DFT results

Crystal	Symmetry	Case	Method	Remark	Calculated band gap E_g [eV]
Ca4AuAgN2	No. 38	-	HSE06	doubtful: the gap is so narrow that the bands may be crossed or inverted	0.06
SiN2	No. 205	(110) face, t_film = 6.3 Å	r²SCAN	-	0.90
HfZr2Zn3	No. 123	(110) face, t_film = 4.6 Å	SOGGA	-	0.00
Y3PdAl3Si2	-	slab model of the (10-10) surface, around 12 Å in thickness, indices relative to the ordered structure's axes, outermost Y exchanged for Gd	HISS	-	0.00
SrMgAgSn2	No. 119	(100) face, t_film = 6.9 Å	PBEsol	-	0.00
BeZn3SeS3	No. 160	-	DD-RSH-CAM	-	4.06
ZrIn3	-	slab model of the (100) surface, thickness ≈ 11 Å, Mg substituted for the outermost In	HSE06	-	0.00
HgGeSb2	No. 122	(110) face, t_film = 6.7 Å	PBEsol	-	0.00
ordered CdS0.8Se0.2	No. 82	-	LDA	-	0.65
Hg3ZnSe2Te2	R3m	(11-20) surface, 8.8 Å film	HISS	-	1.76
CsRbSe	P4/nmm	-	GW (G₀W₀@HSE06)	-	3.36
CoAgCu	No. 12	(001) face, t_film = 13.5 Å	HSEsol	-	0.00
Hf6FeAs2	No. 189	-	r2SCAN+rVV10	-	0.00
Ba3Al2Sn2	Immm	(100) surface, 11.4 Å film	PBEsol	-	0.00
HfNb2Sn	No. 11	(010) face, t_film = 3.6 Å	HSE12s	-	0.00
K2TeBr4I2	No. 12	-	MGGAC	-	2.45
Zr2IrPtSi2	No. 31	(010) face, t_film = 13.1 Å	HSE06	-	0.00
Sc3Ag3Te4Se2	No. 12	-	HSE06	-	1.09
Ag3Al	No. 12	(100) face, t_film = 10.0 Å	r2SCAN+SOC	-	0.00
FeCoGa	No. 107	-	HSE06	-	0.00
TaWMo2	No. 71	(010) face, t_film = 4.5 Å	rMS-RPBEl	-	0.00
L12 MnPd3	-	(111) face, t_film = 8.9 Å	HISS	-	0.00
V3TeSe	No. 63	-	r2SCAN+D3(BJ)	-	0.00
In2Te5(II)	-	two-dimensional crystal, 3-layer stack	HSE06+D3(BJ)	-	1.36